First-principles data

## tetragonal Ge5 Mn12 in I4/m, #87, (110) surface plane, slab: large
r2SCAN results
H adsorption energy (r2SCAN): -0.56 eV
N adsorption energy (r2SCAN): -0.97 eV
r2SCAN-calculated ΔΔE_ads(H − N): 0.413 eV

## orthorhombic Ni10 P6 Sr1 in Pnma, #62, (210) surface plane
r2SCAN results
H adsorption energy (r2SCAN): -0.688 eV

## hexagonal B2 Gd1 Ir3 in P6/mmm, #191, (11-21) surface plane
r2SCAN results
H adsorption energy (r2SCAN): -0.97 eV
CO adsorption energy (r2SCAN): -2.537 eV
ΔE(H*) − ΔE(CO*) computed with r2SCAN: 1.56 eV

## rhombohedral C1 Hf2 N1 in R-3m, #166, (10-14) surface plane
r2SCAN results
H adsorption energy (r2SCAN): 0.126 eV

## trigonal B1 Mg2 in P-3m1, #164, (0001) surface plane, slab: large
r2SCAN results
H adsorption energy (r2SCAN): -0.25 eV

## cubic Au3 Cr1 in Pm-3m, #221, (111) surface plane
r2SCAN results
H adsorption energy (r2SCAN): -0.03 eV
N adsorption energy (r2SCAN): 1.15 eV
r2SCAN-calculated ΔΔE_ads(H − N): -1.18 eV

## stannite-type Cu2CdGeTe4, (102) surface plane, slab: large
r2SCAN results
H adsorption energy (r2SCAN): -0.44 eV
S adsorption energy (r2SCAN): 0.30 eV
r2SCAN-calculated ΔΔE_ads(H − S): -0.74 eV

## Zr2Co21B6 in Fm-3m, (111) surface
r2SCAN results
H adsorption energy (r2SCAN): -0.91 eV
CH3 adsorption energy (r2SCAN): -0.02 eV
ΔE(H*) − ΔE(CH3*) computed with r2SCAN: -0.89 eV